Compound & System & Method & Remark & net Bader charge of the reacting Cu atom at the TS [e] & net Bader charge of the reacting Ti atom at the TS [e] & net Bader charge of the reacting Br atom at the TS [e] \\
\hline
bare (111) face of copper & reaction TiBr4 → TiBr3* + Br*, 0.88 nm² periodic slab model & r2SCAN+rVV10 & a structure isn't fully relaxed & 0.04 & 1.60 & -0.50 \\